According to HSE06+D3, a sheet of Sn2SSe3 (P-1) (1 layer) has an average distance from each atom to its closest neighbor of 2.634 Å, a distance between the outermost atomic planes of 3.164 Å, a lattice parameter along the a axis of 7.539 Å and a b-axis length of 13.06 Å.
At the r²SCAN+rVV10 level, a sheet of CaSb2O4 (C2/m) (1 layer) shows an E_vac − E_VBM of 5.33 eV.
At the DFT-PBEsol level, a Ni atom occupying a Co lattice site (NiCo) (site 1 of 3) in Al6 Co5 Ru1 (C2/m) (1-in-15 replacement) shows a substitution energy of -0.08 eV.
At the DFT-PBEsol level, rubidium replacing potassium in a sheet of OsKOCl4 (1 of 4 replaced) shows an average DOS within approximately ±0.4 eV of the Fermi level of 0.603 states/eV per atom, an electron spin polarization in an energy window around EF of -19.62 % and a largest single-site spin moment (m_max) of 0.277 μB.
According to DFT-HSE06, the (001) surface of Ba2 Li3 N4 Ta1 (C2/c) (t_film = 14.4 Å) has a calculated direct gap Eg,dir of 2.336 eV.
According to DFT-HSE06, the neutral O self-interstitial (O_{i}) in K2 O3 Pb2 (I213) (supercell of 28 atoms) has a calculated largest spacing between adjacent energy levels near the Fermi level of 1.482 eV and a calculated E_LUMO − E_HOMO of 1.482 eV.
At the HISS level, the (11-20) surface of TiNbMo2N4 (P-6m2) (4.3 Å film) shows a work function of 3.81 eV.
At the DFT-HSE06 level, a Ga atom occupying an Al lattice site (GaAl) (4-fold site) in Al5 Ba5 In1 (P-6m2) (1-in-15 replacement) (remark: doubtful: the cells may differ in a second way, such as a distortion that only some of them made, so their differences needn't come from the stated change) shows an average DOS within approximately ±0.4 eV of the Fermi level of 0.507 states/eV per atom.
At the DFT-HSE06 level, the (100) surface of LaPtGe3 (P2/m) (8.5 Å film) shows a work function of 4.21 eV.
At the HSEsol level, a neutral H interstitial defect (H_{i}) in Au1 Ni1 Te4 (P2/m) (supercell of 24 atoms) shows an average DOS within approximately ±0.4 eV of the Fermi level of 0.382 states/eV per atom.
At the r²SCAN+D3(BJ) level, a Ta atom occupying a Mg lattice site (Ta_{Mg}) in Mg1 O4 V2 (I41/amd) (1-in-4 replacement) (remark: not the ground state; doubtful: the cell's symmetry or starting geometry may have kept it from a lower structure) shows a substitution energy of 2.65 eV.
At the DFT-r2SCAN level, neutral Sr on the Nb site (SrNb) in Nb4 O12 Sr3 (Im-3) (supercell of 38 atoms) shows an average DOS within approximately ±0.4 eV of the Fermi level of 0.084 states/eV per atom.